DFT results

compound & symmetry & system & theory & remark & result \\
\hline
amorphous InGaZnO4 of low density (5.24 g/cm³) & - & Ga atom (neighbours O at 1.82, 1.85, 1.86 and 1.91 Å; nearest metal Ga at 2.76 Å; 1.93 Å from the defect) at an O vacancy (charge +2; the missing O was bonded to 1 In and 2 Ga; nearest metals Ga at 1.9 Å, Ga at 2.2 Å, In at 2.7 Å, Ga at 3.2 Å and Zn at 3.5 Å) & HSE06 ΔSCF on r²SCAN geometries & not checked against measurements; a learned potential made the glass; without the cell's charged background, about 0.2 eV higher per unit of positive charge & Ga 2p binding energy relative to the average for gallium in the defect-free film 0.91 eV \\
Co & Fm-3m & free-standing 1.21 nm thick (100) film, 7 atomic layers & PBEsol & not checked against measurements & energy ΔE above the bulk crystalline phase (T = 0 K) 0.314 eV/atom; energy relative to bulk, normalised to the nominal surface area (T = 0 K) 2.94 J/m^2 \\
gaseous CH3CH2CHSH & - & - & ωB97M-V//ωB97X-D3(BJ) & not checked against measurements & EA_adiab 0.59 eV \\
the gas-phase dissociative electron attachment e⁻ + B(tBu)Cl2 → B(tBu)Cl⁻ + Cl & - & - & CCSD(T)//ωB97X-D3(BJ) & not checked against measurements & thermochemical threshold E_th(0 K) 4.38 eV \\
zinc-blende GaAs & #216 & arsenic vacancy, charge +2, spin 1/2, about C3v symmetry, nucleus: As with 4 Ga at 2.41 to 2.48 Å, 2.41 Å from the atom with the most spin, mean of 3 alike & HSE06 & this charge is never the stable one & arsenic-75 quadrupolar coupling constant C_Q 38.7 MHz; η_EFG 0.21; local spin population from Voronoi analysis 0.016 electrons; PAW-sphere p spin population of the atom 0.006 electrons; d-projected spin magnetization within the atom's PAW sphere 0.001 electrons \\
H–Si(100)(2×1) with one Si–H bond per dimer atom & - & Sn atom (in Cl3Sn; bonded to 3 Cl, and to Si of the surface) of reacted SnCl4 (split into Cl3Sn (on Si) and Cl (on Si)), areal coverage of 0.85 per square nanometer & r²SCAN on r²SCAN+rVV10 geometries & other products may be lower & ground-state QTAIM charge of Sn 1.46 e; Bader charge on Sn in the core-hole state, including the charge of the hole 1.49 e; increase in the adsorbate's Bader electron population with the core hole (an overestimate of the charge transfer) 0.53 \\
bare anatase TiO2(101) & - & ordered monolayer of the phosphonic acid C2H7O3P (R-PO(OH)2 → RPO3H* + H*, R = ethyl, H* on a surface anion) & rev-vdW-DF2 & this kind of calculation missed its lab check; at one density or more, protons moved, so the layer isn't quite the equation's product & packing density with the lowest energy per molecule among 2.58, 3.45 and 5.17 2.58 molecules/nm² \\
nitrided SiO2 on Si(001) & - & O atom (bonded to 2 Si at 1.64 Å with an angle of 134°; 2.7 Å from the defect's centre; 0.2 Å into the amorphous SiO2 from the interface) at a regular Si-Si bond with added H (charge +1; 1.2 Å into the Si from the interface) in a stack & HSE06 ΔSCF & atoms' shifts narrowly missed their lab check; one small model of the interface & O 1s binding energy shift with respect to the same atom without the defect 0.79 eV \\
(10-11)[1-210] STGB in hcp Ru & - & - & r²SCAN + Landauer transport & this method missed its lab check & specific resistance 0.284 fΩ m²; mean electron reflection probability 31.5 %; ballistic Landauer conductance per unit area 1.112 ×10¹⁵ S/m² \\
first intermediate in the aqueous oxidation of the Ge-Si bond of Ge(OSiH3)2(SiH3)-SiH3 (a cluster model of SiGe under its native oxide) by HO2⁻ & - & 3 further explicit waters, etchant at 1 mol/L, multistep oxidation; at this point: with the bond whole & ωB97M-V/SMD//B3LYP-D4 & - & WBI(Ge–Si_leaving) 0.47; intrinsic atomic orbital partial charge on the central germanium atom 0.59 e; IAO atomic charge on the departing Si atom 0.80 e \\
HfCp2Me2 adsorbed on bare θ-TaN(0001), ending in Ta & - & intact molecule, surface coverage 1.12 nm^-2 & vdW-DF2 & partly dissociated, with a bond stretched by over 18%; the surface is metastable, as it has a lower form; at best metastable, as a reacted form is lower in r2SCAN+rVV10 & shortest C-Ta bond length between adsorbate and surface 2.16 Å \\
HfZrO4 & #7 & interstitial oxygen, polar orthorhombic phase, Hf and Zr in alternate (001) planes, charge 0, on the O site with 2 Zr at 2.04 to 2.16 Å and 1 Hf at 2.13 Å, atom: O with 1 O at 1.46 Å, 2 Hf at 2.09 to 2.74 Å and 2 Zr at 2.17 to 2.84 Å, part of the defect & r²SCAN ΔSCF & such values missed their lab check & ΔE_B(O 1s) relative to the perfect-crystal O site average 2.10 eV; initial-state O 1s binding-energy shift with respect to the O site average in the pristine crystal 2.04 eV; final-state contribution to the O 1s core-level shift relative to the average over O sites in the perfect crystal 0.06 eV \\
cyclo[CH(SiCl3)CHCHCHCH] adsorbed on Si-terminated C54-TiSi2(111) & - & - & rev-vdW-DF2 & - & change in zero-point energy upon adsorption 0.02 eV; net Bader charge of the adsorbate -1.09 e; ΔΦ upon adsorption (1 adsorbate per 1.36 nm²) 0.04 eV; highest-frequency harmonic mode of the adsorbate 3115 1/cm \\
polar orthorhombic (Pca21) ZrO2 with N on 1.56% of the anion sites and F on 1.56% of the anion sites & - & stress-free Zr32O62NF cell, monodomain, 1 = long axis, 3 = polarization direction with fluorite as the nonpolar reference & HSE06 & not checked against measurements & C11 355 GPa; C22 403 GPa; C33 400 GPa; C23 132 GPa; C13 101 GPa; C12 136 GPa \\
La-doped polar orthorhombic (Pca2_1) Hf0.5Zr0.5O2 with La on 6.25% of cation sites, compensating vacancies on 1.56% and uncompensated vacancies on 3.12% of the O sites & - & mechanically free, single Hf15Zr15La2O61 SQS, monodomain, long axis as 1, polarization as 3, sign of P taken from the fluorite reference & HSE06 & not checked against measurements & piezoelectric coefficient e33 -1.43 C/m2; piezoelectric coefficient e31 -1.64 C/m2; piezoelectric coefficient e32 -1.55 C/m2; piezoelectric coefficient e15 -0.35 C/m2; piezoelectric coefficient e24 0.47 C/m2 \\
AuAl & P21/m & cell with β = 92° & PBEsol + defect scattering theory & not checked against measurements; this defect holds the excess only below a site fraction of about 8e-07 at 400 °C & ρ_0 per at.% excess Au (dilute limit, Al vacancy on the 2e Al site, nearest Au neighbor at 2.59 Å) 21.8 micro-ohm cm \\
amorphous In2O3 & - & O atom (bonded to 4 In; 2.75 Å from the defect) at an O vacancy (charge +2; the missing O was bonded to 4 In; nearest metals In at 2.5 Å, In at 2.6 Å, In at 2.6 Å, In at 2.8 Å and In at 3.3 Å) & HSE06 on r²SCAN geometries & such values missed their lab check; a learned potential made the glass & nuclear quadrupole coupling constant C_Q of ¹⁷O 3.68 MHz \\
Y5Ge3 & #193 & cell and coordinates from the r²SCAN meta-GGA & r²SCAN+SOC & - & Sharvin conductance per unit area through the (0001) plane 0.199 ×10¹⁵ S/m²; Sharvin conductance per unit area through the (10-10) plane 0.150 ×10¹⁵ S/m²; Sharvin conductance per unit area through the (11-20) plane 0.150 ×10¹⁵ S/m²; Sharvin conductance per unit area through the (10-11) plane 0.188 ×10¹⁵ S/m² \\
CH3NHCH adsorbed on Mo(110) & - & - & rev-vdW-DF2 & - & minimum adsorbate–surface C–Mo distance 2.14 Å; minimum adsorbate–surface H–Mo distance 2.05 Å; minimum adsorbate–surface N–Mo distance 2.25 Å; r_max(C–H), adsorbate-internal bonds 1.16 Å; r_max(C–N), adsorbate-internal bonds 1.47 Å; N–H bond distance in the adsorbate 1.02 Å \\
Sc substituting for Ga paired with an N vacancy at the 180° domain wall on (21-30) in wurtzite GaN & - & IDB* domain wall, kink-to-kink distance 2½ cells, step carried by the kinks already present, charge +1, two-site defect at (0.333, 0.667, 0) and (0.333, 0.667, -0.5) of the nonpolar parent unit cell, planar defect density of 1 per 87 Å² of wall & PBEsol on r²SCAN+rVV10 geometries & not checked against measurements; uncorrected for its images' field, which can attract the wall & E_a for the wall step through the defect, easier direction 0.523 eV; domain-wall step barrier through the defect, harder direction 0.525 eV; overall DW propagation barrier across the defect site (easier direction) 1.505 eV; overall migration barrier of the domain wall past the defect in the harder direction 1.533 eV \\
dissociative electron attachment to gas-phase PdOBr yielding PdBr⁻ + O & - & - & B2GP-PLYP-D3(BJ)//ωB97X-D3(BJ) & not checked against measurements & thermochemical threshold E_th(0 K) 0.04 eV \\
otherwise H-covered Si(001) with a (2×1) reconstruction & - & reaction Si3H8(g) → Si2H5* + SiH3* (dissociative adsorption; Si2H5 goes to the Si atom and SiH3 to the Ge atom) at neighbouring atoms of two dimers in one row (bare Si and bare Ge), A = 2.36 nm² per surface cell & r²SCAN+rVV10 & not checked against measurements & reactant adsorption energy (negative if bound) -0.64 eV; overall reaction energy, from the separated reactants to the product -2.54 eV \\
S-for-Sc substitution at the coincidence-type interphase boundary between (111)-oriented Al3Sc and (0001)-oriented Ru & - & 1 solute per 0.87 nm², 3:13 surface unit cell match, twist angle 16.1°, Ru strain 2.7% and 2.7% & RPBE & the same calculation in r2SCAN missed its lab check; an idealized interface, with no sites tried inside the Ru; the conductor would break within itself first & ΔW_sep per solute atom (Rice-Wang), solute on the Al3Sc fracture surface, negative for embrittlement -0.64 eV \\
single Zr atom on freestanding 1H-MoS2 monolayer with an S divacancy formed by removing the top and bottom S atoms of one column & - & transition state for permeation through the layer & r²SCAN+rVV10 & - & deformation energy, E_def, of the 2D sheet 5.27 eV \\
α-cristobalite SiO2(101) slab terminated by 4.9 single Si–OH groups per nm² of surface & - & etch step (*O)GeF3 + HF(g) → *OH + GeF4(g) (HF breaking the last Ge-O back bond; once the site has reacted with 2 HF; Ge in place of the reacting Si atom; the site also has a dative bond to *OH), simulation cell of 1.63 nm² & r²SCAN+rVV10 & the reference surface relaxed to a lower form & final-state length of the newly formed O–H bond 0.97 Å \\
non-crystalline Al2O3 with 7.2 F atoms per square nanometre & - & reaction Al(CH3)2* + F* + Al(CH3)3(g) → Al(CH3)3* + AlF(CH3)2(g) at a top Al atom (originally bonded to 2 O and 2 F), surface area of 1.11 nm² per cell & ωB97M-V//r²SCAN+rVV10 & not checked against measurements; a state may be metastable; one patch of a glass that a learned potential made; the surface is metastable, as it has a lower form & reaction energy for uptake of the ligand 1.11 eV \\
hydrogenated amorphous silicon nitride (SiN:H) with 20% H (modelled as Si44N62H26) & - & one NH3 molecule, at one cell's lowest site, centred 2.23 Å from the nearest atom of the undisturbed glass, closest contact N to H 2.13 Å, at rest & r²SCAN+rVV10 & the glass is a bond-switching model; for the intact gas, which may also react with the glass & highest harmonic frequency of the guest (host atoms fixed) 3530 1/cm; 2nd highest harmonic vibrational wavenumber of the guest in the rigid glass 3480 1/cm; 3rd largest harmonic wavenumber of the guest species with the host immobilized 3360 1/cm; harmonic wavenumber ν̃ of the 4th highest guest mode in a rigid glass matrix 1650 1/cm; harmonic wavenumber ν̃ of the 5th highest guest mode in a rigid glass matrix 1630 1/cm; harmonic wavenumber ν̃ of the 6th highest guest mode in a rigid glass matrix 1140 1/cm \\
polar orthorhombic (Pca21) ZrO2 with S on 6.25% of the anion sites & - & Zr32O60S4 supercell, zero stress & HSE06 & not checked against measurements & computed band gap (counting any defect levels) 3.52 eV \\
SiCl(CH3)2* dissociation into SiClCH3* and CH3* on W(110) & - & - & harmonic transition-state theory on RPBE//rev-vdW-DF2 & further bonds break past the saddle & base-10 logarithm of the forward reaction rate constant in s⁻¹ at 200 °C 6.8; base-10 logarithm of the forward reaction rate constant in s⁻¹ at 300 °C 7.9; base-10 logarithm of the forward reaction rate constant in s⁻¹ at 400 °C 8.6; log10 of the reverse reaction rate per site in s⁻¹ at unit coverages and 300 °C 6.9 \\
V_O defect in amorphous In-Ga-Zn oxide, In/Ga/Zn = 10/1/1 & - & S5 (177-atom structural model) & r2SCAN & a learned potential made the glass; not checked against measurements & long-range migration enthalpy E_m from the ground-state site, q = +2 1.29 eV \\
a-Si3N4 with 4.3 NH2/nm² and 4.3 NH/nm² & - & reaction Mo(CO)6 → MoC6O6(NH2)* (in which the surface's Si-N bond parts, with what it took from the surface in brackets) at a full inhibitor layer of pivalic acid (bound by tBuCOOH + NH2* → C5H9O2* + NH3; 3.4 per nm²), A = 1.16 nm², P = 10 Pa & transition-state theory on r²SCAN+rVV10 & not checked against measurements; from a constrained structure, not a true saddle; its edge-sharing tetrahedra may be unusually reactive; one patch of a glass that a learned potential made; the final products' energy is unknown; the slab has a lower form; with estimated vibrations & log10 of the net rate per site in s⁻¹ at 150 °C, ignoring competing reactions -56.0; log10 of the net rate per site in s⁻¹ at 250 °C, ignoring competing reactions -45.4; log10 of the net rate per site in s⁻¹ at 350 °C, ignoring competing reactions -38.1 \\
Cu & #225 & foreign In atom on the (111) crystal face, unreconstructed Cu(557), A steps ({100} microfacets), 12.4 Å wide terraces, 1 In atom per 7.6 Å of step edge, with respect to In replacing a first-layer Cu atom in the middle of the terrace & r²SCAN+rVV10 on rescaled PBEsol geometries & not checked against measurements; sensitive to the k-mesh & substitutional site energy at a step-edge Cu position -0.13 eV; site energy for substitution of a top-layer Cu atom at the foot of the step 0.31 eV; site energy as a step-attached adatom (extra Cu atom referenced to the bulk) 0.02 eV; terrace adatom site energy E_site (bulk reference for the extra host Cu atom) 0.59 eV \\